Computed values

compound, symmetry, system, method, remark, highest optical phonon frequency at Γ [cm^-1]
Li2SnN2, P-3m1, +2.25% shear strain between [0001] and [1-100], PBEsol, without LO-TO splitting, 575